Computed values

r²SCAN+rVV10 predicts that a shorted capacitor of wurtzite Al0.67Sc0.33N (0001) between Zr-ended ZrB2(0001) electrodes (8 cation planes thick, ordered alloy with zigzag chains of the rarer cation, AlB2-type ZrB2 strained to fit the film, abrupt single-domain model, at the interface that the polarization points away from) (remark: not checked against measurements) has a number of contacts from film Sc to electrode Zr, normalized by interface area of 10.9 per nm², a shortest distance from a film scandium atom to an electrode zirconium atom of 3.05 Å and an average Sc(film)–Zr(electrode) bond length of 3.08 Å.